DFT results

pyrite-type palladium diselenide, Y_Pd defect, site fraction 1/8 / HSE / D(E) averaged from about 0.4 eV below to about 0.4 eV above E_F 0.422 states/eV per atom
MnW3B8 (space group Pm) / DFT-LDA / D(E) averaged from about 0.4 eV below to about 0.4 eV above E_F 0.403 states/eV per atom / maximum site-projected spin moment 0.000 μ_B
AlSc₂Si₂ (space group C2/m), Ge_Si defect, site fraction 1/12 / GGA-PBEsol / D(E) averaged from about 0.4 eV below to about 0.4 eV above E_F 0.479 states/eV per atom
CHfNNb (space group P3m1), V_Nb× defect (next to 3 C and 3 N), 32 atoms/cell / HSEsol / D(E) averaged from about 0.4 eV below to about 0.4 eV above E_F 0.259 states/eV per atom
Te₄TiZr (space group P2/m), Ru_Ti defect, site fraction 1/4 / HSE / D(E) averaged from about 0.4 eV below to about 0.4 eV above E_F 0.246 states/eV per atom
As₂MgPd₇Te₂ (space group I4/mmm) / N12 / D(E) averaged from about 0.4 eV below to about 0.4 eV above E_F 0.417 states/eV per atom
AsIn₆Sb₅ (space group P-1) / HSE / D(E) averaged from about 0.4 eV below to about 0.4 eV above E_F 0.469 states/eV per atom
Ni₂Si₂Zr (space group I4/mmm), Zn_Ni defect, site fraction 1/10 / r2SCAN+rVV10 / D(E) averaged from about 0.4 eV below to about 0.4 eV above E_F 0.479 states/eV per atom
CGeSi₆ (space group R3m), P_Ge defect, site fraction 1/4 / GFN1-xTB (tight binding) / D(E) averaged from about 0.4 eV below to about 0.4 eV above E_F 0.217 states/eV per atom
SrCa2LaIr (space group P4/mmm) / GGA-PBEsol / D(E) averaged from about 0.4 eV below to about 0.4 eV above E_F 0.724 states/eV per atom / modulus of rigidity (Hill average) 19.50 GPa / VRH-averaged elastic modulus E 49.72 GPa / single-crystal elastic constant C11 62.86 GPa / single-crystal elastic constant C12 14.46 GPa / single-crystal elastic constant C13 20.19 GPa
CGe₂Si (space group R3m), Si_C× defect, 28 atoms/cell / GGA-PBEsol / D(E) averaged from about 0.4 eV below to about 0.4 eV above E_F 0.159 states/eV per atom
Au₄In₇Mg (space group Amm2), intermediate pair configuration / TM / D(E) averaged from about 0.4 eV below to about 0.4 eV above E_F 0.327 states/eV per atom
Al₃NbRh₂ (space group P4/mmm), Hg_Al defect (8-fold site), site fraction 1/12 / GGA-PBEsol / D(E) averaged from about 0.4 eV below to about 0.4 eV above E_F 0.377 states/eV per atom
AlMgSi₃Sr (space group P3m1) / GGA-PBEsol / D(E) averaged from about 0.4 eV below to about 0.4 eV above E_F 0.382 states/eV per atom / alloy formation enthalpy from the P6/mmm parent compounds SrMgSi₄ and SrMgAl₄ -39.80 meV atom⁻¹
La2RhNiB2N2 (space group P-4m2) / GGA-PBEsol / D(E) averaged from about 0.4 eV below to about 0.4 eV above E_F 0.287 states/eV per atom
Ru2Al3 (space group I4/mmm), Mo substituting for Al (next to 6 Al and 8 Ru), 1 in 15 / GGA-PBEsol / D(E) averaged from about 0.4 eV below to about 0.4 eV above E_F 0.258 states/eV per atom
Rh2Pt (space group P-3m1), neutral Pt vacancy, 27-atom cell / TM / D(E) averaged from about 0.4 eV below to about 0.4 eV above E_F 1.467 states/eV per atom
dititanium carbide (Ti₂C) (space group I4₁/amd), vanadium-on-Ti substitution, site fraction 1/16 / r²SCAN / D(E) averaged from about 0.4 eV below to about 0.4 eV above E_F 0.515 states/eV per atom
Ta6W5Mo (space group Immm), neutral Ta vacancy (next to 2 Mo and 6 W), 24-atom cell / HSE / D(E) averaged from about 0.4 eV below to about 0.4 eV above E_F 0.695 states/eV per atom
Hf₃S₁₀TaZr (space group P3m1), V_S× defect (site 5 of 10), 45 atoms/cell / HISS / D(E) averaged from about 0.4 eV below to about 0.4 eV above E_F 0.272 states/eV per atom
CaFeP₂Ru (space group I-4m2) / r²SCAN / D(E) averaged from about 0.4 eV below to about 0.4 eV above E_F 0.403 states/eV per atom
In₅LaRu (space group P4/mmm), In_Ru× defect, 28 atoms/cell / r2SCAN+SOC / D(E) averaged from about 0.4 eV below to about 0.4 eV above E_F 0.405 states/eV per atom
InMoPd₆ (space group P4/mmm), Pb_In defect, site fraction 1/4 / r²SCAN / D(E) averaged from about 0.4 eV below to about 0.4 eV above E_F 0.548 states/eV per atom / spin polarization P close to the Fermi level 40.19 % / cell spin magnetic moment 5.074 μ_B / maximum site-projected spin moment 1.092 μ_B
LaMgSb₂ (space group P4/nmm) / r2SCAN+SOC / D(E) averaged from about 0.4 eV below to about 0.4 eV above E_F 0.429 states/eV per atom
AlB2-type scandium diboride, Pb_Sc defect, dopant: Pb, 4.17% / r²SCAN / D(E) averaged from about 0.4 eV below to about 0.4 eV above E_F 0.270 states/eV per atom
Mg₅Si₃ (space group I4/mcm), Pb_Mg defect (5-fold site), site fraction 1/40 / DFT-LDA / D(E) averaged from about 0.4 eV below to about 0.4 eV above E_F 0.334 states/eV per atom
S₅Se₃VW₃ (space group P3m1) / MVS / D(E) averaged from about 0.4 eV below to about 0.4 eV above E_F 0.117 states/eV per atom / spin polarization P close to the Fermi level -38.19 % / maximum site-projected spin moment 0.948 μ_B
U4B3C5 (space group Pmm2) / MS-B86bl / D(E) averaged from about 0.4 eV below to about 0.4 eV above E_F 1.121 states/eV per atom
PSU (space group P4/nmm) / optB88-vdW+SOC / D(E) averaged from about 0.4 eV below to about 0.4 eV above E_F 1.401 states/eV per atom / maximum site-projected spin moment 1.240 μ_B / largest single-atom μ_orb (magnitude) 1.614 μ_B; vs expt.: ordered moment 1.6 μB (ZrSiS type, for U)
NbGe2 (space group P3212), Zn substituting for Ge, 1 in 18 / HSE / D(E) averaged from about 0.4 eV below to about 0.4 eV above E_F 0.269 states/eV per atom
AlY₂Zn (space group Fm-3m), Ga_Zn defect, site fraction 1/8 / HSE / D(E) averaged from about 0.4 eV below to about 0.4 eV above E_F 0.454 states/eV per atom
Nb4W2RuCu (space group R-3m) / BEEF-vdW / D(E) averaged from about 0.4 eV below to about 0.4 eV above E_F 0.618 states/eV per atom